First-principles data

- amorphous indium gallium oxide with an atomic In:Ga ratio of 1:2, O atom (bonded to 2 In and 2 Ga; 2.64 Å from the defect) at an O vacancy (charge +2; the missing O was bonded to 3 Ga; nearest metals Ga at 1.8 Å, Ga at 2.1 Å, Ga at 2.8 Å, In at 3.1 Å and Ga at 3.5 Å): LAK on r2SCAN geometries (remark: such values missed their lab check; a learned potential made the glass) C_Q (e²qQ/h) of ¹⁷O 2.14 MHz
- amorphous gallium zinc oxide with an atomic Ga:Zn ratio of 1:1, O atom (neighbours Ga at 1.91 Å (which has 4 O), Ga at 1.92 Å (4 O), Ga at 1.98 Å (4 O); 2.19 Å from the defect) at an O vacancy (charge +2; the missing O was bonded to 3 Ga; nearest metals Ga at 1.8 Å, Ga at 1.8 Å, Ga at 2.3 Å, Zn at 3.3 Å and Zn at 3.4 Å): LAK on r2SCAN geometries (remark: such values missed their lab check; a learned potential made the glass; includes a lasting rearrangement of the glass) C_Q (e²qQ/h) of ¹⁷O 5.62 MHz, quadrupolar asymmetry 0.52
- a-In–Ga–Zn–O with cation ratio In:Ga:Zn = 2:3:1, O atom (bonded to 3 In at 2.05 to 2.13 Å), quenched sample no. 5, free of defects: LAK on r2SCAN geometries (remark: such values missed their lab check; a learned potential made the glass) C_Q (e²qQ/h) of ¹⁷O 4.68 MHz
- amorphous In-Ga oxide (In:Ga = 1:5), O atom (bonded to 1 In and 2 Ga; 2.64 Å from the defect) at an O vacancy with one H 3.2 Å away (charge -1; as H on metal; the missing O was bonded to 3 Ga; the metals nearest to the vacant site are Ga at 1.6 Å, In at 1.8 Å, Ga at 2.1 Å, Ga at 3.1 Å and Ga at 3.4 Å): LAK on r2SCAN geometries (remark: such values missed their lab check; a learned potential made the glass; metals trap two of the electrons, and in HSE06 such forms are almost never as stable as charge +1; the sign means little, as η is near 1) C_Q (e²qQ/h) of ¹⁷O -5.08 MHz
- amorphous indium zinc oxide with an atomic In:Zn ratio of 1:5, O atom (bonded to 4 Zn; 2.74 Å from the defect) at interstitial H (charge -1; as H on metal; nearest metals Zn at 1.6 Å, Zn at 1.9 Å, Zn at 2.1 Å, Zn at 3.0 Å and Zn at 3.1 Å): LAK on r2SCAN geometries (remark: such values missed their lab check; a learned potential made the glass; usually not the lowest form at this charge; the sign means little, as η is near 1) C_Q (e²qQ/h) of ¹⁷O 1.15 MHz
- a-In–Ga–Zn–O with cation ratio In:Ga:Zn = 3:2:1, O atom (bonded to 1 In, 1 Ga and 2 Zn; to 1 In, 1 Ga and 1 Zn without the defect; 3.03 Å from the defect) at interstitial H (charge +1; as a hydroxyl; nearest metals Zn at 2.3 Å, Ga at 2.4 Å, In at 2.6 Å, Ga at 3.0 Å and In at 3.0 Å): LAK on r2SCAN geometries (remark: such values missed their lab check; a learned potential made the glass; the sign means little, as η is near 1) C_Q (e²qQ/h) of ¹⁷O -2.39 MHz
- a-In–Ga–Zn–O with cation ratio In:Ga:Zn = 1:3:6, O atom (bonded to 2 In and 2 Zn; 2.72 Å from the defect) (the higher in coupling of 2 such) at an O vacancy holding two H (charge 0; as two H on metals; the missing O was bonded to 3 In and 1 Zn; nearest metals Zn at 2.3 Å, In at 2.3 Å, In at 2.4 Å, In at 2.5 Å and In at 3.0 Å): HSE06 on r2SCAN geometries (remark: such values missed their lab check; a learned potential made the glass) C_Q (e²qQ/h) of ¹⁷O 3.55 MHz
- a-In–Ga–Zn–O with cation ratio In:Ga:Zn = 1:3:2, O atom (bonded to 3 Ga and 1 Zn; to 2 Ga and 1 Zn without the defect; 3.77 Å from the defect) at interstitial H (charge +1; as a hydroxyl; nearest metals Ga at 2.4 Å, Zn at 2.6 Å, In at 3.0 Å, Ga at 3.1 Å and Zn at 3.3 Å): LAK on r2SCAN geometries (remark: such values missed their lab check; a learned potential made the glass) C_Q (e²qQ/h) of ¹⁷O 2.78 MHz
- amorphous In-Ga-Zn oxide (In:Ga:Zn = 2:1:3), O atom (bonded to 3 In; to 3 In and 1 Zn without the defect; 3.37 Å from the defect) at an O vacancy with one H 3.6 Å away (charge -1; as H on metal; the missing O was bonded to 1 In, 2 Ga and 1 Zn; the metals nearest to the vacant site are Ga at 1.3 Å, In at 1.7 Å, Zn at 2.7 Å, Ga at 3.1 Å and Zn at 3.3 Å): LAK on r2SCAN geometries (remark: such values missed their lab check; a learned potential made the glass; metals trap two of the electrons, and in HSE06 such forms are almost never as stable as charge +1) C_Q (e²qQ/h) of ¹⁷O 3.11 MHz
- amorphous indium zinc oxide with an atomic In:Zn ratio of 1:1, O atom (bonded to 2 In and 2 Zn at 1.98 to 2.12 Å), quenched sample no. 5, free of defects: LAK on r2SCAN geometries (remark: such values missed their lab check; a learned potential made the glass) C_Q (e²qQ/h) of ¹⁷O 3.13 MHz
- amorphous indium gallium oxide with an atomic In:Ga ratio of 1:1, O atom (bonded to 2 In and 1 Ga at 1.83 to 2.18 Å), quenched sample no. 7, free of defects: LAK on r2SCAN geometries (remark: such values missed their lab check; a learned potential made the glass) C_Q (e²qQ/h) of ¹⁷O 2.80 MHz
- amorphous indium zinc oxide with an atomic In:Zn ratio of 5:1, O atom (bonded to 4 In; 3.51 Å from the defect) at interstitial H (charge -1; as a hydroxyl; nearest metals In at 2.6 Å, In at 2.7 Å, In at 2.7 Å, In at 3.0 Å and In at 3.1 Å): DFT (r2SCAN) (remark: such values missed their lab check; a learned potential made the glass; it may ionize in a larger cell; metals trap two of the electrons, and in HSE06 such forms are almost never as stable as charge +1; includes a lasting rearrangement of the glass) C_Q (e²qQ/h) of ¹⁷O -2.42 MHz, quadrupolar asymmetry 0.89
- a-In–Ga–Zn–O with cation ratio In:Ga:Zn = 4:1:1, O atom (bonded to 4 In at 2.11 to 2.54 Å), quenched sample no. 5, free of defects: r2SCAN with semicore states (remark: such values missed their lab check; a learned potential made the glass) C_Q (e²qQ/h) of ¹⁷O 3.34 MHz
- amorphous gallium zinc oxide with an atomic Ga:Zn ratio of 5:1, O atom (bonded to 3 Ga and 1 Zn; 3.02 Å from the defect) at interstitial H (charge -1; as H on metal; nearest metals Ga at 1.6 Å, Ga at 2.7 Å, Ga at 3.2 Å, Ga at 3.2 Å and Zn at 3.4 Å): DFT (r2SCAN) (remark: such values missed their lab check; a learned potential made the glass; usually not the lowest form at this charge; includes a lasting rearrangement of the glass) C_Q (e²qQ/h) of ¹⁷O 3.48 MHz, quadrupolar asymmetry 0.09
- a-In–Ga–Zn–O with cation ratio In:Ga:Zn = 1:2:1, O atom (of a hydroxyl; neighbours Ga at 1.89 Å (which has 5 O), Ga at 2.05 Å (5 O); H at 1.001 Å; 1.0 Å from the defect) at interstitial H (charge +1; as a hydroxyl; nearest metals Ga at 2.4 Å, Ga at 2.4 Å, Zn at 2.6 Å, Zn at 2.7 Å and In at 2.8 Å): LAK on r2SCAN geometries (remark: such values missed their lab check; a learned potential made the glass) C_Q (e²qQ/h) of ¹⁷O 4.86 MHz, quadrupolar asymmetry 0.89
- a-In–Ga–Zn–O with cation ratio In:Ga:Zn = 3:1:1, O atom (bonded to 2 In and 2 Zn at 2.05 to 2.17 Å), quenched sample no. 7, free of defects: r2SCAN with semicore states (remark: such values missed their lab check; a learned potential made the glass) C_Q (e²qQ/h) of ¹⁷O 2.20 MHz